DFT results

crystal  space group  method  result
rhombohedral Pt3CoO8  R-3m, rhombohedral  r2SCAN+rVV10  critical temperature for antiferromagnetic order 16 K; MFA critical temperature Tc 22 K; ΘCW 15 K; magnon band width 16 meV; maximum magnon propagation speed 2.9 km s⁻¹; minimum spin-wave velocity 1.2 km s⁻¹
rhombohedral Ti3ZrMgS8  R-3m, rhombohedral  r2SCAN  product of resistivity and electron mean free path along the least favourable axis 132 ×10⁻¹⁶ Ω m²